r2SCAN meta-GGA predicts that the neutral antimony vacancy (V_{Sb}) (site 2 of 5) in Al4AsGa2Sb5 (P3m1) (vs. pure elements, 36 atoms/cell) has a formation energy E_f of 3.69 eV.